Simulation summary

compound & system & method & remark & ionization potential [eV] \\
\hline
Hf$_2$SnS$_5$Se & 2D form & HSE & - & 6.9 \\
ordered In$_{0.5}$Ga$_{0.5}$S$_{0.5}$Se$_{0.5}$ & 2D form & HSE & - & 6.5 \\
Sn$_3$Se$_4$S$_2$ & 2D form, uniaxial strain of +1% in the sheet plane, transverse to the shortest primitive vector & GGA-PBEsol & - & 6.2 \\
ordered GeS$_{0.5}$Se$_{0.5}$ & 2D form, ε$_{biax}$ = -1% in plane & GGA-PBEsol & - & 4.2 \\
germanium telluride (GeTe) & 2D form & LDA & - & 4.3 \\
ordered AlTe$_{0.5}$Se$_{0.5}$ & 2D form, at the lattice parameters of Ga$_2$TeSe & GGA-PBE & doubtful & 5.4 \\
lead(II) oxide (PbO) & 2D form, ε$_{biax}$ = +1% in plane & GGA-PBEsol & - & 4.9 \\
YInTe$_2$Cl$_2$ & 2D form, ε$_{biax}$ = +1.2% in plane & GGA-PBE & doubtful & 5.8 \\
MoSeTe & 2D form & GGA-PBEsol & - & 5.1 \\
ordered GeTe$_{0.5}$Se$_{0.5}$ & 2D form, -1% uniaxial strain along the shortest lattice vector & GGA-PBE & - & 4.3 \\
Al$_6$Se$_5$S & 2D form & PBE+D2 & - & 5.9 \\
germanium selenide (GeSe) & 2D form, uniaxial strain of +1% in the sheet plane, transverse to the shortest primitive vector & LDA & - & 4.5 \\
Ca$_2$ZnCl$_6$ & 2D form & HSE06@PBE & - & 8.9 \\
Mo$_3$Se$_5$S & 2D form & r²SCAN & doubtful & 5.7 \\
As$_4$P$_3$Br$_3$ & 2D form, -2.4% uniaxial strain along the shortest lattice vector & HSE06@PBE & doubtful & 5.7 \\
cobalt chloride (CoCl$_2$) & 2D form & PBE+U & - & 7.4 \\
GeSb$_2$Se$_4$ & 2D form & rev-vdW-DF2 & doubtful & 5.8 \\
BiSbSe3 & sheet & r²SCAN & doubtful & 5.9 \\
Sr$_5$SnO$_6$ & 2D form & GGA-PBE & doubtful & 1.7 \\
SnPtSe$_4$ & 2D form, ε$_{biax}$ = +1% in plane & GGA-PBEsol & - & 5.5 \\
BiSbS$_3$ & 2D form, ε$_{biax}$ = +0.8% in plane & GGA-PBE & doubtful & 6.1 \\
ZrSSe & 2D form, ε$_{biax}$ = +1.5% in plane & HSE06@PBE & doubtful & 6.5 \\
aluminum nitride (AlN) & 2D form, ε$_{biax}$ = +0.8% in plane & rev-vdW-DF2 & - & 5.5 \\
HfSn$_2$Se$_6$ & 2D form & revPBE & - & 5.6 \\
ordered Sn$_{0.5}$Ge$_{0.5}$S & 2D form & LDA & - & 5.1 \\
molybdenum trisulfide (MoS$_3$) & 2D form, ε$_{biax}$ = -0.5% in plane & HSE & doubtful: the cell may not be fully relaxed & 6.6 \\
Sb$_6$STe$_8$ & 2D form, ε$_{biax}$ = +1.6% in plane & HSE03 & - & 5.2 \\
boron antimonide (BSb) & 2D form & revPBE+D3(BJ) & - & 4.5 \\
cadmium bromide (CdBr$_2$) & 2D form, at the lattice parameters of HgBr$_2$ & LDA & - & 7.2 \\
bismuth telluride (Bi$_2$Te$_3$) & 2D form & LDA & - & 5.6 \\
tin monosulfide (SnS) & 2D form & r²SCAN & - & 5.0 \\
SnBiInTe$_4$ & 2D form & HSE06@PBE & doubtful & 5.1 \\